Simulation summary

Task: estimate the GGA-PBE result for HfSnO4 (hafnium tin oxide) (space group P-4m2) (remark: without LO-TO splitting).
Answer: top optical phonon 666 cm⁻¹

Task: estimate the DFT-LDA result for CdPbSe2 (cadmium lead selenide) (space group P4/mmm) (remark: without LO-TO splitting).
Answer: top optical phonon 129 cm⁻¹

Task: estimate the PBE+D3(BJ) result for SnSiS4 (space group P-4m2) (remark: without LO-TO splitting).
Answer: top optical phonon 578 cm⁻¹

Q: What does GGA-PBEsol give for BaBSiH (space group P3m1) (remark: without LO-TO splitting)?
A: The top optical phonon is 1974 cm⁻¹.